Simulation summary

According to r²SCAN, the lanthanum zinc germanide La2Zn3Ge6 (space group Cmcm) (at the r2SCAN equilibrium geometry, lattice constants ordered c < a < b) has a G/A (ballistic) across (111) of 0.212 ×10¹⁵ S/m². At the r2SCAN+rVV10 level, the reaction OH(surface) + HF(g) → F(surface) + H2O(g) on hydroxylated α-quartz SiO2(0001) (9.7 geminal silanols per nm²) with 3.5 OH per nm² exchanged for F (in-plane supercell area: 1.44 nm2) (remark: not checked against measurements) shows a coverage-averaged reaction energy, 0 → this coverage of -0.19 eV and a mean differential reaction energy over the coverage step from 0.7 per nm² to this coverage of -0.21 eV. According to DLPNO-CCSD(T)/CBS//B3LYP-D4 plus ωB97M-V/SMD solvation, the aqueous cleavage of the Si-P bond of SiH2(OH)-PH2 (a cluster model of phosphorus-doped silicon) by OH⁻ (microsolvated by 3 extra waters, 1 mol/L etchant, associative route) (remark: this method missed its lab check) has a ΔG_PC relative to isolated reactants (T = 25 °C) of -77.3 kJ mol⁻¹. At the PBEsol on HSE06 geometries level, C on Si's site next to Zn on Si's site in diamond cubic Si (space group Fd-3m) (charge 0, spin 1, about C3v symmetry, nucleus: Si with 4 Si at 2.36 to 2.37 Å, 3.85 Å from the atom with the most spin, mean of 3 alike) (remark: the isotropic part lacks core polarization) shows a ²⁹Si Fermi contact term of -3.67 MHz and an anisotropic part b of the silicon-29 hyperfine interaction (where A∥ = a + 2b) of -1.48 MHz.